Simulation summary

compound & symmetry & case & functional & remark & binding energy E$_b$ between the vacancy and the F interstitial (zero-point vibrations omitted, positive if binding is favourable) [eV] & energy released when the vacancy captures an interstitial F atom (positive if exothermic, with r²SCAN zero-point correction) [eV] \\
\hline
Ta4N3 & I4/mmm & F trapped at a vacancy of N, the lowest of the inequivalent N sites, F next to 5 Ta and 4 N & RPBE on rescaled r2SCAN geometries & not checked against measurements; includes the vacancy's move to another kind of site & 0.89 & 0.89 \\